Compound  Symmetry  Case  Functional  Remark  Result  experimental value
Li3PS4 (lithium tetrathiophosphate)  I-42m  biaxial ε∥ = +1.5%, (110) plane  PBE  -  lattice parameter a 5.588 angstrom; cell parameter along the c axis 10.34 angstrom; mass per unit volume 1.852 g cm⁻³; mean nearest-neighbour distance 2.218 angstrom; shortest Li–neighbor distance in the first coordination shell 2.428 angstrom; longest Li–X distance (X = first-shell neighbor) 2.595 angstrom  -
NaInF4  R-3m  -  PBE  -  average electron effective mass 0.58 m_e  -
TaW  Amm2  -  PBEsol  doubtful: it includes the strain energy of another functional's geometry  formation enthalpy -0.06 eV per atom  -
MnFeNi2  Pmmm  -  PET-OMat-S (machine-learned potential)  not the ground state; doubtful: it relaxed to a cell whose proportions differ from the given one's by over 8%  lowest zone-centre optic mode frequency (negative when imaginary) 145.4 1/cm  -
Rb2LuAgI6  Fm-3m  -  PET-OMAD-S+D3(BJ) (machine-learned potential)  -  lowest zone-centre optic mode frequency (negative when imaginary) -40.39 1/cm  -
Mn2AuIn  P4/mmm  -  LDA  -  density of electronic states g(E) within roughly 0.4 eV on either side of the Fermi level 0.635 states/eV per atom; highest spin magnetic moment among all atomic sites 3.310 μB  -
LiBiHfTiO6  F-43m  P = 9 GPa  r²SCAN  -  lattice parameter a 7.804 angstrom; mass per unit volume 7.522 g cm⁻³; mean nearest-neighbour distance 2.083 angstrom; shortest Hf–neighbor distance in the first coordination shell 2.001 angstrom; longest Hf–X distance (X = first-shell neighbor) 2.001 angstrom; change in cell volume -4.212 %  -
Ta4WHfC6  P3m1  -  r2SCAN+rVV10  -  density of electronic states g(E) within roughly 0.4 eV on either side of the Fermi level 0.299 states/eV per atom  -
tetragonal silicon(IV) sulfide  I-42d  -  HSE06@PBE  -  calculated lowest direct bandgap 3.925 eV  -
WS2  -  sheet, +0.75% biaxial strain in its plane  MACE-MPA-0 (machine-learned potential)  -  lowest zone-centre optic mode frequency (negative when imaginary) 258.6 1/cm  -
ZnSiN2 (zinc silicon nitride)  P3m1  +2.4% (0001) biaxial strain, out-of-plane dimension fixed  GW (G0W0 from PBE)  -  calculated lowest direct bandgap 1.429 eV  -
ordered In0.5Ga0.5S  Pmn21  -  GW (G0W0 from PBE)  -  calculated lowest direct bandgap 2.525 eV  -
alpha-quartz-type gallium(III) arsenate  P3121  under uniaxial strain of -2.4% in the [11-20] direction  PBEsol  -  lattice parameter a 5.012 angstrom; cell parameter along the c axis 11.53 angstrom; mass per unit volume 4.217 g cm⁻³; mean nearest-neighbour distance 1.728 angstrom; shortest Ga–neighbor distance in the first coordination shell 1.833 angstrom; longest Ga–X distance (X = first-shell neighbor) 1.845 angstrom  unstrained GaAsO4 (hexagonal, P3121): density = 4.2 g/cm³ (calculated from X-ray cell); unstrained GaAsO4 (low quartz type, P3121): a = 5 Å
YSc2Ga2N5  Imm2  -  PBEsol  -  calculated bandgap energy 0.74 eV  -
HfRuPdSi2  I-4m2  -  PET-OMat-S (machine-learned potential)  without LO-TO splitting  maximum zone-center phonon frequency (no LO-TO splitting) 548 1/cm  -
HfSnS2Se2  P3m1  -1% biaxial strain in the (0001) plane  rev-vdW-DF2  -  volume per atom 23.8 Å³ per atom  -
CuFeVO4  C2221  -  PBE+U  -  formation enthalpy -1.74 eV per atom  -
AlYSc2O6  R32  -  r²SCAN  -  average electron effective mass 0.56 m_e  -
zinc-blende GaN  F-43m  -2.4% biaxial strain in the (110) plane  GFN1-xTB (tight binding)  -  strain energy Es 9.677 meV atom⁻¹; average in-plane stress (tensile positive) -5.150 GPa  -
In2Al2As2SbP  Pm  biaxial ε∥ = +1%, (100) plane  PBE  -  longest P–X distance (X = first-shell neighbor) 2.643 angstrom; lattice strain perpendicular to the (100) planes -1.006 %  -
CsAg2In2As3  P-4m2  +1.5% biaxial strain in the (001) plane  PBEsol  without LO-TO splitting  maximum zone-center phonon frequency (no LO-TO splitting) 186 1/cm  -
GeBi2Sb2Te7  P3m1  biaxial ε∥ = +1%, (0001) plane  rev-vdW-DF2  -  lattice parameter a 4.391 angstrom; cell parameter along the c axis 23.56 angstrom; mass per unit volume 6.871 g cm⁻³; mean nearest-neighbour distance 3.065 angstrom; shortest Sb–neighbor distance in the first coordination shell 3.042 angstrom; longest Sb–X distance (X = first-shell neighbor) 3.209 angstrom  -
MgCu2SnSe4  C2/m  -  PET-OMAD-S (machine-learned potential)  doubtful: it relaxed to a cell whose proportions differ from the given one's by over 8%  lowest zone-centre optic mode frequency (negative when imaginary) 63.51 1/cm  -
ordered Mg0.5Zn0.5O  P3m1  -  r²SCAN  without LO-TO splitting  maximum zone-center phonon frequency (no LO-TO splitting) 669 1/cm  -
GaAl3As3Sb  Pmm2  -  PBEsol+D3(BJ)  -  calculated bandgap energy 0.78 eV  -
TiPt3Al6  Amm2  at 5 GPa  PBEsol  -  magnetic moment 0.07 Bohr magnetons per atom  -
ordered Si0.5Ge0.5  Cm  P = 3 GPa  LDA  -  volume per atom 21.1 Å³ per atom  -
TiMn4Al8  I4/mmm  -  PBE  -  density of electronic states g(E) within roughly 0.4 eV on either side of the Fermi level 0.733 states/eV per atom  -
FeBiI  Pmn21  -  PBEsol  -  lattice parameter a 3.734 angstrom; cell length b 5.839 angstrom; cell parameter along the c axis 6.521 angstrom; mass per unit volume 9.150 g cm⁻³; mean nearest-neighbour distance 2.615 angstrom; shortest Bi–neighbor distance in the first coordination shell 2.612 angstrom  -
RuPtPdNi  Pmmm  [001]–[010] shear strain: +4.5%  PBE  doubtful  average vF 2.967 10⁵ m/s  -
TiN (titanium(III) nitride)  -  -  WC  doubtful: it includes the strain energy of another functional's geometry  formation enthalpy -1.94 eV per atom  formation enthalpy = -336.6 kJ/mol (face-centred cubic, 298 K)
PtSeTe  P3m1  under uniaxial strain of +2.4% in the [11-20] direction  PW91  -  volume per atom 23.4 Å³ per atom  -